DFT results

ZrAg2 intermetallic [I4/mmm, No. 139]
functional: DFT-r2SCAN
net spin moment: 0.00 μB per atom

cobalt tantalum telluride Co2TaTe2 [Pnma, No. 62]
functional: r²SCAN+rVV10
net spin moment: 0.00 μB per atom